PBEsol run on hexagonal Ti₆Ge₂Si in P-62m finished: theoretical bandgap = 0.00 eV